DFT results

According to PET-OMat-S+D3(BJ) (machine-learned potential), ordered In$_{0.25}$Ga$_{0.75}$Se$_{0.75}$S$_{0.25}$ (space group P3m1) has a volume of 24.8 Å³/atom.
At the MACE-MPA-0+D3(BJ) (machine-learned potential) level, ZnSO4 (space group F-43m) shows a shear modulus (Hill average) of 9.34 GPa, a Young's modulus (Hill average) of 26.76 GPa, an elastic constant C11 of 73.56 GPa, an elastic constant C12 of 63.35 GPa, an elastic constant C44 of 13.97 GPa and a Poisson's ratio (Hill average) of 0.433.